Simulation summary

Within LDA, a (110)-oriented surface of Heusler ScPd2Pb (slab thickness = 9.3 Å) is found to have a vacuum work function of 4.3 eV. The Tl_Cd defect in tetragonal BeCd4Te5 in I-4, No. 82 (1-in-12 replacement) was studied in mBEEF (remark: doubtful: the moment doesn't fit the electron count, so bands are partly filled on this k-mesh), where its total spin magnetic moment of the cell equals 0.765 μB and its largest atomic spin magnetic moment equals 0.132 μB.